DFT results

compound, functional, remark, result
Ni2Si(101) on VB2(10-11), r2SCAN+rVV10, -, work of separation 3.46 J/m²; shortest distance across 1.98 Å; contact potential 0.25 eV
Cmc21 Si2N2O(110) on P63mc GaN(10-10), r2SCAN+rVV10 with HSE06 band edges, -, valence offset (film less substrate) -0.28 eV; conduction offset (film less substrate) 3.17 eV
Ge(100)/SrTiN2(001) heterostructure, r2SCAN+rVV10 with HSE06 band edges, -, valence offset (film less substrate) 2.04 eV; conduction offset (film less substrate) 0.80 eV
Ag2BaS2(0001) on TlSbTe2(0001), r2SCAN+rVV10, -, work of separation 0.68 J/m²; shortest distance across 2.80 Å; interface dipole 0.58 eV
Ta(110) in contact with LiYF4(101), r2SCAN+rVV10, this method failed a lab check: a work of adhesion's change between two substrates, work of separation 0.67 J/m²; work of adhesion (at most twice the metal's surface energy) 0.67 J/m²; contact angle 140 degrees
Ti2GaN(0001) on YGe(010), r2SCAN+rVV10, -, work of separation 3.49 J/m²; shortest distance across 2.52 Å; contact potential 0.43 eV
β-(InxGa1−x)2O3 (x = 0.25)–β-AlxIn1−xGaO3 (x = 0.5) heterointerface grown on β-Al0.5In0.5GaO3(010), a dielectric-dependent hybrid+SOC, -, electron barrier from the first layer into the second 0.376 eV; calculated first layer's gap 4.438 eV; calculated second layer's gap 4.685 eV
Rh3Te2 on AlN(10-10), r2SCAN, -, interface energy 2.08 J/m²